DFT results

Formula, Space group, System, Functional, Calculated minimum direct band gap [eV]
MgAg₂GeSSe₃, #8, in the MgAg₂SiSSe₃ lattice, HLE17, 1.108